Computed values

Crystal & Space group & Case & Theory & Remark & net magnetization [μ_B/atom] \\
\hline
monoclinic Mn$_2$NbVO$_7$ & Cm & - & PBEsol0 & - & 0.91 \\
MnFe2Co2 & Imm2 & - & PBEsol & doubtful & 0.55 \\
tetragonal NaMnP & P4/nmm & (100) slab, 5.6 Å film & PBE & - & 0.79 \\
orthorhombic Fe$_2$CoPt & Immm & - & PBE & - & 1.95 \\
monoclinic CrF$_2$ (chromium(II) fluoride) & P2$_1$/c & (010) slab, 4.6 Å film & PBEsol+U & - & 1.33 \\
Heusler MnNi$_2$Sn & - & (110) slab, 4.2 Å film & r²SCAN & - & 1.25 \\
orthorhombic HfVO$_4$ & Cmmm & (010) slab, 9.9 Å film & HSEsol & - & 0.17 \\
cubic VFeSb & - & (110) slab, 6.1 Å film & LDA & - & 0.00 \\
TiAu & - & (110)-cut slab, about 7 Å thick & r²SCAN & - & 0.55 \\
dhcp cobalt & - & (0001) slab, 4.0 Å film & AM05 & - & 1.64 \\
hexagonal FeBC & P6$_3$mc & (10-10) slab, 9.4 Å film & PBE & - & 0.87 \\
Nd2AlGaO6 & R-3, #148 & - & PBEsol & - & 0.60 \\